Calculated properties

When Rb3TaSe3Te (Cmc21) is calculated with HSE06, the calculated E_gap is 2.7 eV.
When Hf3Te2Se (R32) is calculated with optPBE-vdW, the bulk modulus B is 105 GPa.
We ran WC on ZnMo2O4 (Fd-3m) and found that its average DOS within approximately ±0.4 eV of the Fermi level is 0.507 states/eV per atom.
When CuRu4 (I4/m) (+5.4% shear, axes [100] and [001]) is calculated with r2SCAN, the average distance from each atom to its closest neighbor is 2.571 Å, the smallest first-neighbour distance of copper is 2.543 Å and the distance from Cu to its farthest first-shell neighbor is 2.737 Å.
We ran r2SCAN on GeSi4C2 (R3m) (+1.5% isotropic strain within the (0001) plane) and found that its unit-cell parameter a is 3.432 Å, its unit-cell edge length c is 60.52 Å, its volumetric mass density is 3.372 g cm⁻³, its average distance from each atom to its closest neighbor is 1.999 Å, its smallest first-neighbour distance of germanium is 2.077 Å and its distance from Ge to its farthest first-shell neighbor is 2.428 Å.
When AgCO3 (R-3c) (+3% isotropic strain within the (0001) plane) is calculated with CHGNet 0.3.0 (machine-learned potential), the V/N is 12 Å^3/atom.
We ran OFR2 on SnAu2Mn (Fm-3m) and found that its formation energy per atom is 0.0 eV atom⁻¹.
When CuSrBaAsO (P-1) is calculated with PBEsol (remark: doubtful: a label or description may not fit the structure that was computed), the energy relative to the Pm ordering with 57% unlike pairs is 4.091 meV/atom.
We ran LDA on Zn2Pb3SeTe4 (R3m) and found that its average DOS within approximately ±0.2 eV of the Fermi level is 0.091 states/eV per atom.
We ran rev-vdW-DF2 on Mo2WS4Se2 (P-6m2) and found that its calculated E_gap is 0.8 eV.
When ZrBa2GeO6 (I4/mmm) is calculated with N12, the calculated E_gap is 4.0 eV.
When CuYF6 (R-3) is calculated with LDA+U+SOC, the largest local magnetic moment (spin contribution) is 1.177 μB and the maximum absolute local orbital moment is 0.129 μB.
When NbSeSH (R3m) (-3% uniaxial strain along [11-20]) is calculated with LDA (remark: doubtful), the CBM effective mass is 0.63 mₑ.
When KIn3I4 (Cmmm) is calculated with SevenNet-0 (machine-learned potential), the shear modulus (VRH average) is 2.81 GPa, the Hill Young's modulus EH is 7.94 GPa, the isotropic Poisson ratio (VRH) is 0.412, the longitudinal wave velocity of the polycrystalline aggregate is 2.171 km s⁻¹, the speed of sound (shear waves, polycrystal) is 0.842 km s⁻¹ and the ΘD (elastic) is 78.95 K.
When full-Heusler GaCo2Zr (Fm-3m) (+1% isotropic strain within the (001) plane) is calculated with rMS-RPBEl, the V/N is 14 Å^3/atom.
When ilmenite-type ZnGeO3 (R-3) is calculated with PET-MAD-S 1.6 (machine-learned potential), the V/N is 10 Å^3/atom.